At the r2SCAN+rVV10 shifted to the HSE06 gap level, tetragonal C8H24Cl4N2Pd (space group P4_2/mnm) shows a refractive index at 589 nm (across c) of 1.63 and a refractive index at 589 nm (along c) of 1.69. According to r2SCAN+U shifted to the HSE06 gap, tetragonal Li2MnSnO4 (space group I-4m2) has a refractive index at 589 nm (across c) of 1.97 and a refractive index at 589 nm (along c) of 2.01. At the r2SCAN+rVV10 shifted to the HSE06 gap level, monoclinic K3TlPa2Se6 (space group C2/m) shows a refractive index at 589 nm (at 31° from c) of 2.23, a refractive index at 589 nm (along b) of 2.44 and a refractive index at 589 nm (at 44° from a) of 2.55. According to r2SCAN+rVV10 shifted to the HSE06 gap, trigonal KCaInCl6 (space group P-31c) has a refractive index at 589 nm (across c) of 1.69 and a refractive index at 589 nm (along c) of 1.68.